Computed values

| formula | functional | hole mass (harmonic mean over directions) [m_e] |
|---|---|---|
| orthorhombic lanthanum lutetium oxide | r2SCAN meta-GGA | 1.163 |